DFT results

[HSE06-D3(BJ) on r²SCAN+rVV10 geometries] a 5-layer stack of InSe in AbbA BccB CaaC BccB AbbA stacking, sites lettered from the bottom, anions in capitals (remark: not checked against measurements): electrostatic potential jump from the vacuum below to the vacuum above = 0.0 mV, P_2D (out of plane, positive upward) = 0.000 pC/m
[HSE06-D3(BJ) on r²SCAN+rVV10 geometries] bilayer of H-WSTe (S-W-Te from the bottom) in AbA AbA stacking, site order: bottom to top, uppercase = anion (remark: not checked against measurements): electrostatic potential jump from the vacuum below to the vacuum above = 2918.8 mV
[optB86b-vdW] BP on WSSe in AbA Ac stacking, WSSe ordered Se-W-S from the bottom, stacking sequence read from the bottom up, capital letters denote anions, lattice-matched by strain (remark: not checked against measurements): electrostatic potential jump from the vacuum below to the vacuum above = -622.2 mV
[HSE06-D3(BJ) on r²SCAN+rVV10 geometries] a bilayer of ZrSSe (S-Zr-Se from the bottom) on HfSe2 in AbC BcA stacking, sites lettered from the bottom, anions in capitals, strained to a common lattice (remark: not checked against measurements): electrostatic potential jump from the vacuum below to the vacuum above = -99.9 mV
[optB86b-vdW] a bilayer of SnSSe (S-Sn-Se from the bottom) on SnS2 midway between AbC AbC and AbC BcA stacking, sites lettered from the bottom, anions in capitals, strained to a common lattice (remark: not checked against measurements): electrostatic potential jump from the vacuum below to the vacuum above = 330.3 mV
[HSE06-D3(BJ) on r²SCAN+rVV10 geometries] bilayer with ZrS2 below and HfSSe above, AbC BaC stacking, HfSSe layered Se-Hf-S from the bottom, stacking sequence read from the bottom up, capital letters denote anions, lattice-matched by strain (remark: not checked against measurements): electrostatic potential jump from the vacuum below to the vacuum above = 9.7 mV
[HSE06-D3(BJ) on r²SCAN+rVV10 geometries] an antiparallel bilayer of CdI2-type ZnBr2 on PtSe2 midway between AbC AcB and AbC BaC stacking, sites lettered from the bottom, anions in capitals, strained to a common lattice (remark: not checked against measurements): electrostatic potential jump from the vacuum below to the vacuum above = 132.9 mV
[optB86b-vdW] bilayer of GaSe-type GaInS2 (S-In-Ga-S from the bottom) on SnSe2 in AbC AbbA stacking, stacking sequence read from the bottom up, capital letters denote anions, lattice-matched by strain (remark: not checked against measurements): electrostatic potential jump from the vacuum below to the vacuum above = 270.9 mV, interlayer shear mode frequency in the rigid-layer approximation = 15.8 cm⁻¹, layer-breathing mode (LBM) frequency for rigid layers = 27.0 cm⁻¹
[rev-vdW-DF2] a parallel bilayer of CdI2-type ZnBr2 on ZrSe2 midway between AbC AbC and AbC BcA stacking, sites lettered from the bottom, anions in capitals, strained to a common lattice (remark: not checked against measurements): electrostatic potential jump from the vacuum below to the vacuum above = 98.2 mV
[HSE06-D3(BJ) on r²SCAN+rVV10 geometries] AbA–BcB stacking of bilayer MoSSe with its Se-Mo-S sheets in Se-to-Se contact, P = 2 GPa along the layer normal, ABC notation starting at the bottom, uppercase for anion sites (remark: not checked against measurements): electrostatic potential jump from the vacuum below to the vacuum above = -57.5 mV
[optB86b-vdW] parallel bilayer of H-WTe2 on HfS2 in AbC AbA stacking, stacking sequence read from the bottom up, capital letters denote anions, lattice-matched by strain (remark: not checked against measurements; rough, as the gap is nearly or fully closed): electrostatic potential jump from the vacuum below to the vacuum above = 481.9 mV, interlayer shear mode frequency in the rigid-layer approximation = 15.1 cm⁻¹, layer-breathing mode (LBM) frequency for rigid layers = 27.3 cm⁻¹
[HSE06-D3(BJ) on r²SCAN+rVV10 geometries] monolayer PtSSe on monolayer PtS2, Se-Pt-S from the bottom, in the stacking halfway between AbC AbC and AbC BcA, stacking sequence read from the bottom up, capital letters denote anions, lattice-matched by strain (remark: not checked against measurements): electrostatic potential jump from the vacuum below to the vacuum above = -689.4 mV
[rev-vdW-DF2] SnSSe/PtSe2 heterobilayer (SnSSe on top, ordered Se-Sn-S from the bottom) at the midpoint between the AbC AcB and AbC BaC stackings, stacking sequence read from the bottom up, capital letters denote anions, lattice-matched by strain (remark: not checked against measurements): electrostatic potential jump from the vacuum below to the vacuum above = -245.4 mV
[HSE06-D3(BJ) on r²SCAN+rVV10 geometries] bilayer with HfS2 below and HfSSe above, AbC AcB stacking, HfSSe layered S-Hf-Se from the bottom, stacking sequence read from the bottom up, capital letters denote anions, lattice-matched by strain (remark: not checked against measurements): electrostatic potential jump from the vacuum below to the vacuum above = -11.1 mV
[rev-vdW-DF2] bilayer of GaSe-type GaInSe2 (Se-Ga-In-Se from the bottom) on ZrSe2 in AbC AbbA stacking, stacking sequence read from the bottom up, capital letters denote anions, lattice-matched by strain (remark: not checked against measurements): electrostatic potential jump from the vacuum below to the vacuum above = -206.3 mV, interlayer shear mode frequency in the rigid-layer approximation = 16.5 cm⁻¹, layer-breathing mode (LBM) frequency for rigid layers = 28.6 cm⁻¹